{"compound": "As2Bi4La3Te2Y5", "space_group": "Cm", "method": "r2SCAN+D3(BJ)", "remark": "doubtful: it includes the strain energy of another functional's geometry", "energy of mixing from La4Bi2AsTe and Y4Bi2AsTe in the P2/m structure [meV/atom]": 23.68}